DFT results

DFT (PBEsol) gives tetragonal ordered Sc0.5In0.5N (No. 141) an average volume per atom of 11.9 Å3/atom.